Simulation summary

r2SCAN+rVV10//rev-vdW-DF2 predicts that Ta((CH3)3CNH2)(NH) adsorbed on N-terminated ε-TaN(10-11) (remark: the same calculation in rev-vdW-DF2 missed its lab check) has a formation energy (against Ta(s), CH4(g), NH3(g) and H2(g)) of 0.43 eV. HSE06 + Boltzmann transport with a constant mean free path predicts that Zr₅Sn₃ (space group P6₃/mcm) (r2SCAN-optimized geometry) (remark: not checked against measurements) has a transverse orbital magnetoresistance Δρ/ρ (averaged over three axes, with field times mean free path at 100 T nm) of 1.7 %, a transverse orbital magnetoresistance Δρ/ρ (averaged over three axes, with field times mean free path at 1000 T nm) of 42 %, a longitudinal orbital magnetoresistance Δρ/ρ (averaged over three axes, with field times mean free path at 100 T nm) of 0.67 % and a longitudinal orbital magnetoresistance Δρ/ρ (averaged over three axes, with field times mean free path at 1000 T nm) of 14 %. DFT-PBEsol predicts that interstitial B at the NiAl(110)/Ru(0001) coincidence interface (Γ = 1/0.93 atoms/nm², 8:15 interface supercell, twisted by 30°, Ru lattice strained -0.2% and -2.2%) (remark: not checked against measurements; an idealized interface, with no sites tried inside the Ru) has a segregation energy from an interstitial site in bulk NiAl (negative if bound) (most stable site) of -3.13 eV. HSE06 on r2SCAN geometries predicts that an O atom (bonded to 2 In and 1 Zn; to 2 In and 2 Zn without the defect; 3.56 Å from the defect) at interstitial H (charge -1; as H on metal; nearest metals In at 1.8 Å, Zn at 2.1 Å, In at 2.8 Å, Ga at 3.1 Å and Zn at 3.3 Å) in a-InGaZnO₄ obtained at a quenching rate of 270 K ps⁻¹ (remark: such values missed their lab check; a learned potential made the glass; usually not the lowest form at this charge; includes a lasting rearrangement of the glass) has a quadrupole coupling C_Q of ¹⁷O of 3.63 MHz.